Simulation summary

Si(100) 2×1 with both atoms of every dimer bearing one Cl, etch step (*Si)SiCl3 + Cl(g) → *Si• + SiCl4(g) (Cl• breaking the last Si-Si back bond; once the site has reacted with 2 Cl2), surface area of 1.18 nm² per cell by transition-state theory on RPBE//r2SCAN+rVV10 (remark: r2SCAN+rVV10 missed its lab check on barriers; includes the strain of a crowded layer; semilocal DFT tends to lower or remove radicals' barriers) -> base-10 logarithm of the forward rate constant in s⁻¹ at 25 °C, with the adsorbed state as the initial state 4.4
the gas-phase reaction CoCp(C4H6) → CoCp + butadiene, C4H6: butadiene by ωB97M-V//PBE0-D3(BJ) (remark: not checked against measurements; unsure, as CCSD(T) disagrees) -> bond dissociation enthalpy (BDE) at 298 K 216.7 kJ mol⁻¹, ΔG (298 K, 1 bar) 159 kJ mol⁻¹, ΔG (500 K, 1 bar) 118 kJ mol⁻¹, ΔG (700 K, 1 bar) 78 kJ mol⁻¹
underdense amorphous InGaZnO4 of density 5.53 g/cm³, Ga atom (bonded to 4 O; 3.74 Å from the defect) at an O vacancy holding one H (charge +1; as H on metal; the missing O was bonded to 1 In, 1 Ga and 1 Zn; nearest metals Ga at 1.7 Å, Zn at 2.0 Å, In at 2.3 Å, Ga at 2.8 Å and Ga at 3.3 Å) by DFT (r2SCAN) (remark: such values missed their lab check; a learned potential made the glass; includes a lasting rearrangement of the glass) -> ⁷¹Ga NMR quadrupolar coupling parameter C_Q 18.5 MHz, asymmetry ηQ of the quadrupole coupling tensor 0.08
intermediate in the aqueous cleavage of the Si-C bond of Si(OH)3-C2H5 (a cluster model of a low-k film, as made or after a plasma) by water, 3 further explicit waters, in pure water, dissociative path; at this point: with the bond broken and nothing in its place by B3LYP-D4/C-PCM -> Si–C distance to the leaving group 3.147 Å
(0001) face of 4H-SiC with one hydrogen atom bonded to every surface silicon atom, etch step (*C)3SiH + HF(g) + HF(g) → (*C)3SiF + HF(g) + H2(g) (HF replacing H, with a second HF as the proton's relay), simulation cell of 0.98 nm² by r2SCAN+rVV10 (remark: this method missed its lab check on barriers; on the hexagonally stacked one of this polytype's two terraces) -> activation energy Ea with respect to the adsorbed reactant state 1.49 eV, barrier height relative to the separated reactants 1.00 eV, transition-state energy relative to the adsorbed products 2.67 eV
inward diffusion of S at the Ni/Si-terminated NiSi(111) surface, axes b < a < c, 1.3 S atoms/nm², from its most stable site on the surface to that up to 2.15 Å deep by rev-vdW-DF2 (remark: not checked against measurements; rough, as the saddle is mainly a motion of other atoms; the saddle leads to a state with a displaced host atom) -> ZPE(TS) − ZPE(IS) 0 eV, attempt frequency at 300 °C 1.9e+12 s⁻¹
NF3 on the 0.5 ML threefold-O (2×1) precovered Mo(110) surface, adsorbed without dissociation, 0.89/nm² by r2SCAN+rVV10 (remark: at best metastable, as a reacted form is lower in r2SCAN+rVV10) -> net Bader charge of the adsorbate -0.03 e, ΔWF on adsorption -0.19 eV
zero-bias MIM junction of FE Hf0.5Zr0.5O2(001) (Pca2_1) with Mo(110) on both sides, 8 cation planes thick, ordered alloy, at +1% biaxial strain, bcc Mo strained to fit the film, abrupt single-domain model, polarization counted from cubic fluorite, at the interface that the polarization points toward by r2SCAN+rVV10 (remark: not checked against measurements; the film reconstructed here) -> N_contacts/A for O(film)–Mo(electrode) 12.4 per nm², minimum O(film)–Mo(electrode) interatomic distance d_min 2.15 Å, average O–Mo contact length (O in the film, Mo in the electrode) 2.23 Å, N_contacts/A for Zr(film)–Mo(electrode) 14.8 per nm², minimum Zr(film)–Mo(electrode) interatomic distance d_min 2.69 Å, average Zr–Mo contact length (Zr in the film, Mo in the electrode) 3.23 Å
amorphous In-Ga-Zn-O (In:Ga:Zn = 10:1:1), In atom (bonded to 6 O; 3.56 Å from the defect) at an O vacancy (charge +2; the missing O was bonded to 3 In and 1 Zn; nearest metals Zn at 2.1 Å, In at 2.2 Å, In at 2.3 Å, In at 2.3 Å and Ga at 3.4 Å) by HSE06 on r2SCAN geometries (remark: such values missed their lab check, which had only other elements; a learned potential made the glass) -> C_Q(¹¹⁵In) 139 MHz
a-Ga-Zn-O (cation ratio Ga:Zn = 1:2), interstitial H (charge 0; as H on metal; nearest metals Zn at 1.7 Å, Zn at 1.8 Å, Zn at 1.9 Å, Zn at 2.8 Å and Zn at 3.5 Å) by LAK on r2SCAN geometries (remark: not checked against measurements; a learned potential made the glass; the structure isn't a minimum in HSE06; this form is never the stable one in HSE06) -> root-mean-square width of the entire electron spin resonance spectrum arising from indium, gallium and hydrogen hyperfine interactions 10.3 mT, standard deviation of the complete electron paramagnetic resonance line shape from hyperfine coupling to all indium, gallium and hydrogen nuclei but the single largest contributor 0.5 mT, spin participation ratio (as a fraction of a cell of about 160 atoms) 0.049
a free-standing (110) film of 8 cation layers cut from monoclinic (P21/c) HfO2, with 1 NH3 taken up on each face per 38 Å² cell by r2SCAN+rVV10 (remark: the same calculation in HSE06 missed its lab check; sensitive to the arrangement of H; the k-mesh can miss a band edge) -> average bulk-referenced IP of the two surfaces 4.86 eV
a-SiO2 (4.1 OH/nm²), reaction Ru(chd)(CO)3 → Ru(chd)(CO)2* + CO (Ru(chd)(CO)3 = tricarbonyl(1,3-cyclohexadiene)ruthenium) at a full inhibitor layer of (dimethylamino)trimethylsilane (bound by SiMe3(NMe2) + H* → SiC3H9* + C2H7N; 2.8 per nm²), A = 1.45 nm² per cell by rev-vdW-DF2//r2SCAN+rVV10 (remark: not checked against measurements; from a constrained structure, not a true saddle; one patch of a glass that a learned potential made; the slab has a lower form) -> TS energy relative to separated reactants 1.80 eV, reaction barrier from the adsorbed state 2.24 eV, ΔETS, inhibited minus uninhibited surface, each at its best site 0.81 eV
wurtzite CdSe (P63mc, hexagonal), substitutional sulfur on the selenium site (S_Se), atoms exchanged with reservoirs of the pure elements by hybrid DFT (HSE06) (remark: not checked against measurements) -> formation energy (EF = Eg/2) -0.04 eV, most stable charge state with the Fermi level at midgap 0.00 e, formation energy (charge 0, Fermi level at VBM) -0.04 eV
platinum (111) surface, bare before adsorption, with 7.5 × 10¹⁴ Br atoms/cm² adsorbed, surface area of 0.80 nm² per cell by r2SCAN+rVV10 (remark: a rebuilt layer, which a real surface needn't reach; from a provisional projection; r2SCAN+rVV10's magnetism here may be an artefact) -> mean ICOHP per Br–Pt bond, added Br with 2 Pt neighbours -2.29 eV, mean ICOBI per Br–Pt bond, added Br with 2 Pt neighbors 0.38
SiH4 adsorbed on Rh(111) precovered with 1.9 acac per nm², 1.57 nm² cell, acac: acetylacetonate by rev-vdW-DF2 (remark: an adsorbed state may be short-lived; it may split as it lands) -> net Bader charge of the adsorbate 0.09 e, adsorption-induced work function shift Δφ -0.05 eV, largest harmonic frequency of the adsorbed species 2224 cm^-1
polar orthorhombic Hf0.5Zr0.5O2 with both Ge substitution (6.25% of cation sites) and uncompensated O-site vacancies (1.56% of O sites), stress-free, one Hf15Zr15Ge2O63 SQS, monodomain, 1 = long axis, 3 = polarization direction with fluorite as the nonpolar reference by DFT (LDA) (remark: not checked against measurements) -> piezoelectric constant e33 -1.74 C/m², piezoelectric constant e31 -1.27 C/m², piezoelectric constant e32 -1.53 C/m², piezoelectric constant e15 -0.50 C/m², piezoelectric constant e24 0.99 C/m²
CH3OH/δ-Ni2Si(100) (Ni-terminated, axes b < a < c) by r2SCAN+rVV10//rev-vdW-DF2 (remark: the same calculation in rev-vdW-DF2 missed its lab check) -> chemisorption or physisorption energy (negative if bound) -1.00 eV, formation energy E_f with respect to gaseous CH4, H2O and H2 0.28 eV
C (Fd-3m, no. 227), substitutional Er impurity, -1 charge state, excluding phonon scattering by free carriers by r2SCAN + T-matrix and Boltzmann transport (remark: this method missed its lab check on dopants that give free carriers) -> concentration of defects at which the phonon thermal conductivity at 300 K falls by 10% 6.1e+17 cm^-3, concentration of defects at which the phonon thermal conductivity at 300 K falls by 50% 1.3e+19 cm^-3
gas-phase dissociative ionization e⁻ + BMe(OMe) → B(OMe) + CH3⁺ + 2 e⁻ by r2SCAN-D4//ωB97X-D3(BJ) (remark: not checked against measurements) -> Eth (thermochemical, 0 K) 12.71 eV
NiAl(110) with 1.1 chlorine atoms per square nanometre on the terrace, etch step *NiCl + *Cl → NiCl2(g) (the Ni is an adatom, and takes Cl from the terrace), surface area of 0.92 nm² per cell by r2SCAN+rVV10 (remark: not checked against measurements; a structure isn't fully relaxed) -> reaction energy with the products still adsorbed 0.05 eV
Si-terminated Mo3Si(110) with one Mo atom 1.5 Å below the surface replaced by Ni by rev-vdW-DF2 (remark: this method missed its lab check on pure metals) -> Ni-for-Mo replacement energy (reference states: ferromagnetic solid for Ni, elemental solid for Mo) 0.99 eV, segregation energy ΔE_seg referenced to a like site 4.1 Å beneath the surface (negative values favour this site) -0.13 eV
SrTiO3 in the amorphous state, reaction Sr-O + H2O → Sr-OH + H-O of one molecule with one Sr-O bond, at one typical 2.65 Å bond of the attacked SrO7 unit, leaving-group O attached to 1 Ti and 3 Sr, its other bonds at 101°, 116° and 125° to this one by PBE0-D3(BJ) on r2SCAN+rVV10 geometries (remark: not checked against measurements; a learned potential made the glass; other bonds change too; the search is unsure in glasses with a metal) -> pre-reactive complex energy relative to the separated reactants (free molecule and empty glass) 0.05 eV
perovskite PbTiO3, (001) film at -2% biaxial strain, space group P4mm, pseudocubic axes a ≤ b, single domain at 0 K and fixed strain by r2SCAN+rVV10 with PBEsol's Born charges and ε∞ (remark: this method missed its lab check; the cell is polar, so this may be a frozen ferroelectric's response) -> out-of-plane dielectric constant between fields of ±1 MV/cm 26.3, polarisation response to a 1 MV/cm field normal to the film, in the less polarisable sense 2.19 μC cm⁻², stored energy density at an out-of-plane field of 1 MV/cm in the stiffer direction 1.08 J/cm³
bare RuAl(110), F atom (in FS; bonded to S) of reacted SF4 (split into FS (on Ru), F (on Al) and 2 × F (on Al and Ru)), coverage 1.00 per nm² by r2SCAN ΔSCF on r2SCAN+rVV10 geometries (remark: not checked against measurements; other products may be lower) -> F 1s binding energy shift relative to the average over inequivalent F atoms bonded to S in gas-phase SF4, with the adsorbate-free surface's work function added -5.65 eV, initial-state part of the F 1s shift (relative to F bonded to S in gaseous SF4, the mean over its unlike such atoms, after adding the adsorbate-free surface's work function) -1.76 eV, final-state (screening) part of the F 1s shift (relative to F bonded to S in gaseous SF4, the mean over its unlike such atoms, after adding the adsorbate-free surface's work function) -3.89 eV